DFT (r2SCAN) gives an O atom (bonded to 1 In and 2 Ga; 2.98 Å from the defect) at an O vacancy (charge 0; the missing O was bonded to 2 Ga and 1 Zn; nearest metals Ga at 1.4 Å, Ga at 1.6 Å, Zn at 2.2 Å, Ga at 3.3 Å and In at 3.3 Å) in low-density non-crystalline InGaZnO4 (mass density 5.24 g/cm³) (remark: not checked against measurements; a learned potential made the glass; with the core hole its sign may differ) an initial-state O 1s binding-energy shift (relative to its element's mean in the defect-free film) of -0.24 eV and an initial-state O 1s binding-energy shift (relative to the same atom without the defect) of -0.20 eV.